Simulation summary

r²SCAN+D3(BJ) run on CdSnSeTe (R3m, #160), freestanding sheet, number of layers: 3 finished: cleavage energy Ecl = 0.3 J/m2